tetragonal CoGa4Al (space group #140) | PBEsol | mass density 6.65 g cm⁻³ | energy above the lowest-energy combination of other phases 6 meV per atom | Fermi-level density of states 0.46 per eV per atom
rhombohedral AgGa(SeO4)2(2-1-16) surface (space group #148) | r2SCAN+rVV10 (remark: perhaps lowered by a distortion) | E_surf 0.55 J/m2
monoclinic AgCdInS3(001) surface (space group #8) | r2SCAN+rVV10 | E_surf 0.58 J/m2
rhombohedral RbNa2YI6 (space group #146) | diffusion Monte Carlo on cohesion (with LDA's fixed nodes, against r2SCAN+rVV10) | DMC correction to E_coh -0.03 eV atom⁻¹
palmierite-type Ba3Nb2O8 | AFQMC on cohesion (with the RPA's size correction) | AFQMC cohesive energy 6.369 eV atom⁻¹ | correlation fraction of the cohesive energy (E_coh^corr/E_coh) 39 %
rhombohedral Sc2SnSb (space group #166) | r2SCAN | Fermi-level density of states normalized to its average on the emptier side 1 | average electronic DOS on the emptier side of EF 0.45 per eV per atom
Heusler Co2MnSb(210) surface | r2SCAN | work function φ 4.12 eV
pyrite-type SiN2 | HSE06 | theoretical direct band gap 7.32 eV
monoclinic V5Se2S6 (space group #12) | r2SCAN | atomic volume 18.3 Å³ per atom
orthorhombic Sc3Te2 (space group #62) | r2SCAN | shear modulus G 45 GPa | tensile modulus 113 GPa
orthorhombic Ti3MoGa2 (space group #65) | r2SCAN | mass density 6.72 g cm⁻³ | energy above the lowest-energy combination of other phases -28 meV per atom | cohesive energy (E_coh) 4.70 eV atom⁻¹ | Fermi-level density of states 0.29 per eV per atom
tetragonal Gd4Te7 (space group #115) | r2SCAN (remark: the magnetic order is undecided) | maximum magnetic moment on an individual atom 7.06 μB | net magnetization 0.96 T | unsigned degree of spin polarisation at EF 8 % | energetic preference for ferromagnetism over the lowest-lying alternative ordering 1 meV per magnetic atom
monoclinic Ni5B2 (space group #15) | r2SCAN | ΔHf -0.26 eV atom⁻¹
Cr3AsN (space group I4/mcm) | r2SCAN | mass density 6.83 g cm⁻³ | energy above the lowest-energy combination of other phases 137 meV per atom | cohesive energy (E_coh) 3.99 eV atom⁻¹ | Fermi-level density of states 0.53 per eV per atom
triclinic Y4Al4O11 (space group #1) | derived from r2SCAN and from diffusion Monte Carlo on cohesion (with LDA's fixed nodes) | DMC cohesive energy density 0.637 eV/Å³
tetragonal Ba3Sc2O7 (space group #139) | derived from the RPA on formation and cohesion (on r2SCAN's orbitals) | RPA formation energy per O atom -5.21 eV
hexagonal Fe3Ni13 (space group #187) | r2SCAN | maximum magnetic moment on an individual atom 3.15 μB | net magnetization 1.24 T | unsigned degree of spin polarisation at EF 64 % | energetic preference for ferromagnetism over the lowest-lying alternative ordering 35 meV per magnetic atom
V3Si2O8 (space group P21/c) | HSE06 | theoretical energy band gap 1.71 eV
orthorhombic Sr3Cu4Ge4 (space group #71) | r2SCAN | atomic volume 20.2 Å³ per atom
ZnGa2S4 (space group P-42m) | AFQMC on the volume (with the RPA's size correction) | AFQMC bulk modulus 63.5 GPa | equilibrium volume V0 from auxiliary-field QMC 20.54 Å³ per atom | auxiliary-field quantum Monte Carlo correction to the volume -0.9 %
orthorhombic CaV2O5 (space group #59) | r2SCAN | bulk modulus K 80 GPa
Hf2Ti3Ga4 (space group Cmcm) | PBEsol | magnetic moment 0.00 μ_B/atom
CaBe2P2 (space group P-3m1) | r2SCAN | bulk modulus K 85 GPa
Ba2MnTeO6 (space group Fm-3m) | r2SCAN | magnetic moment 0.00 μ_B/atom